Compound & Symmetry & Functional & Remark & Electron band mass [m_e] \\
\hline
Mg2N3Ta & C2/c & M11-L & - & 0.70 \\
PtS4Sn & P-3m1 & DFT-LDA & - & 0.43 \\
Br3ClGeK2 & Immm & r²SCAN & - & 0.17 \\
Pb3CdS4 & C2/m & GGA-PBEsol & - & 0.23 \\
As2B5N2P & Cm & r²SCAN & - & 0.47 \\
Ir3P4RhS4 & R3 & r²SCAN & doubtful & 0.75 \\
Ba2Bi2O2Te3 & C2/m & r²SCAN & doubtful & 0.28 \\
NaSSeY & R3m & TASK & - & 0.57 \\
Cl6Li2Zr & R-3 & DFT-LDA & doubtful & 2.68 \\
ClLi2O6Sc & R-3 & r²SCAN & - & 1.12 \\
BeCdP4Si2 & I-4 & GGA-PBEsol & - & 0.34 \\
AsBeGeP & I212121 & TPSS & - & 0.33 \\
Rb2Cs2Zn4As3P & Cm & r²SCAN & - & 0.11 \\
CdHg3SSeTe2 & Cm & HSE & - & 0.03 \\
Mg2Se3TeZn2 & C2 & vdW-DF & - & 0.15 \\
Ba2O6PbPt2Sr & Cm & GGA-PBEsol & doubtful & 0.40 \\
AgLi2PS4 & I-42m & r²SCAN & - & 0.68 \\
AsGa2Mg4N8P & Pm & r²SCAN & - & 0.28 \\
CdHgSe4Zn2 & R3m & r²SCAN & - & 0.07 \\
Ba2I6KTl & R3 & PBEsol+D3 & doubtful & 1.17 \\
Br4Cs2I2MgZn & I4/mmm & HSE & - & 0.29 \\
Be2SSe & I-42d & GLLB-SC & doubtful & 0.37 \\
Li3PTe4 & P-43m & revTPSS & - & 0.73 \\
AuIS2 & C2221 & r2SCAN+D4 & - & 0.45 \\
Li3TaSe3S & Cm & HSEsol & - & 1.21 \\
BeBrI3Na2 & Cm & mTASK & doubtful & 1.05 \\
Cs2GeHgS4 & C2 & GGA-PBEsol & - & 0.44 \\
Pb3Se4Zn & I-42m & HSE & doubtful & 0.55 \\
Ag2Cu2S4Ti & I-42m & HISS & - & 0.95 \\
Cl2PoTe & C2/m & rev-vdW-DF2 & - & 0.20 \\
As7B3Ga4 & R3m & DFT-LDA & doubtful: the gap is so narrow that the bands may be inverted & 0.11 \\
Au2S3Sc2Se & Cm & WC & - & 1.00 \\